r2SCAN+rVV10 predicts that SiMe3Cl adsorbed on bare α-MoO3(010) (coverage 0.77 per nm², intact) (remark: at best metastable, as a reacted form is lower in r2SCAN+rVV10) has a shortest nonbonded distance from Cl of the adsorbed species to O of the substrate surface of 3.19 Å and a largest change in Si-Cl bond length on adsorption of 0.013 Å.

r2SCAN+rVV10 gives ClF3/α-quartz SiO2(0001) (bare, Si–O–Si-terminated) (coverage 0.70 per nm², intact) a shortest nonbonded distance from Cl of the adsorbed species to O of the substrate surface of 2.82 Å and a largest change in Cl-F bond length on adsorption of 0.013 Å.